Simulation summary

formula	space group	case	method	remark	result
AlCuNiNb	I-4m2	-	GGA-PBEsol	-	elastic Debye temperature 381.7 K
ZnCuAuRh(110) slab	F-43m	6.4 Å thin film	r²SCAN	-	surface energy 1.53 J/m2
ordered GaTe0.5Se0.5	P3m1	two-dimensional (2D) nanosheet, 3L	PBE0@PBE	doubtful	electron affinity 3.25 eV
In2ZnPd3	P4/mmm	Pt substitutional on Pd (next to 4 In, 6 Pd and 4 Zn), 1 of 12 replaced	r²SCAN	-	substitution energy 0.02 eV
InGaZnO4	R3m	H substituting for Ga, 1 in 4	HSE06	doubtful: it includes the strain energy of another functional's geometry	substitution energy 7.32 eV
Al2Ga3InN6	R3	-	GGA-PBEsol	-	volume 11.7 Å³/atom
ScSbSe2Te	P1	As substituting for Te (next to 2 Sb and 1 Sc), 1 in 6	r2SCAN+D3(BJ)	-	substitution energy 0.98 eV
Al2Mg3Se6	R3	neutral Al-on-Mg antisite, supercell size: 33 atoms, reference: pure elements	r²SCAN	-	defect formation energy 2.55 eV
Rb2K2BeAs2	R-3m	-	GGA-PBEsol	-	volume 35.5 Å³/atom
Rb2H2Te	C2/c	-	LDA	doubtful	hole mass (harmonic mean over directions) 2.927 m_e
ZnCd3Se2Te2	R3m	neutral Se-site vacancy (site 1 of 2), supercell size: 32 atoms, reference: pure elements	HSE06	doubtful: it includes the strain energy of another functional's geometry	defect formation energy 3.28 eV
AgSn2As3	Cc	(010) surface, 6.4 Å film	HSE06	-	calculated band gap 0.00 eV
Y8PTe4Se3	R-3m	neutral Te-on-Y antisite (next to 3 Se and 3 Te), supercell size: 32 atoms, reference: pure elements	optPBE-vdW	doubtful: it includes the strain energy of another functional's geometry	defect formation energy 2.40 eV
NpOSe	P4/nmm	-	MS-PBEl	-	largest spin moment on one atom 3.192 μB
zinc metavanadate(110) slab	Amm2	5.6 Å thin film	PBEsol+U	-	ionization energy 7.41 eV
PdNiIn4	Fmmm	-	r2SCAN+rVV10	-	density of states within about 0.4 eV of the Fermi level 0.427 states/eV per atom
reidite (zirconium silicate)	-	Co substitutional on Si, 1 of 4 replaced	PBEsol+SOC	-	net spin moment of the cell 4.963 μB; largest spin moment on one atom 3.012 μB; largest orbital moment on one atom, in size 0.039 μB
GaY4N3	P63/mmc	neutral N self-interstitial, 48-atom supercell	HISS	-	density of states within about 0.4 eV of the Fermi level 0.200 states/eV per atom
Hf3S5Te	P31m	two-dimensional (2D) nanosheet, 2L	mBEEF	doubtful	ionization energy 6.31 eV
Ta2Nb5	I4/mmm	(110) surface, 11.6 Å film	r²SCAN	-	density of states within about 0.2 eV of the Fermi level 1.357 states/eV per atom
Pd4Te	Fdd2	(010) surface, 9.9 Å film	GGA-PBEsol	-	density of states within about 0.2 eV of the Fermi level 0.881 states/eV per atom
In2Al3P3As2	Cm	(010) surface, 4.0 Å film	SOGGA	-	electron affinity 3.63 eV
Al2In3P3As2	Imm2	-	HSE06	-	calculated widest gap near the Fermi level 1.587 eV; calculated gap between filled and empty levels 1.587 eV
Ti4NiZn	P4/mmm	(101) surface, 11.4 Å film	r²SCAN	-	density of states within about 0.2 eV of the Fermi level 0.838 states/eV per atom
AuNb4(001) slab	C2/m	5.4 Å thin film	HSE06	-	work function 3.72 eV
Ti4TaAl5	P4/mmm	(110) surface, 7.9 Å film	HISS	doubtful: it includes the strain energy of another functional's geometry	surface energy 2.05 J/m2
In2Pd4Ca	P42/mnm	-	GGA-PBEsol	-	energy of formation -0.52 eV/atom
Ga5Pd2Sr	Immm	La substitutional on Sr, 1 of 4 replaced	r²SCAN	-	substitution energy -0.72 eV
Mo3V4Ti	P4/mmm	neutral Ti-on-vanadium antisite, 32-atom supercell	r²SCAN	-	density of states within about 0.4 eV of the Fermi level 1.214 states/eV per atom
MoTa3N4(110) slab	P2/m	12.5 Å thin film	GGA-PBEsol	-	surface energy 2.43 J/m2
InZr2ScN	P4/mmm	neutral Sc-on-Zr antisite, 30-atom supercell	OFR2	-	density of states within about 0.4 eV of the Fermi level 0.633 states/eV per atom
MoTi3C3(001) slab	Cmcm	8.6 Å thin film	PET-OMAD-S (machine-learned potential)	-	surface energy 2.01 J/m2